Compound	Symmetry	Method	Result
CdAl3Sb5	C2	r2SCAN+rVV10	mean atomic volume 30.8 Å3/atom
molybdenum dioxide	P63/mmc, #194	r2SCAN+rVV10	B_0 112 GPa
CuMnSbO4F2	Pna21, #33	r2SCAN+U	G 57 GPa; Young's modulus 152 GPa
Cu2Ta2Se5	P21/m, #11	r2SCAN+rVV10	mean atomic volume 20.2 Å3/atom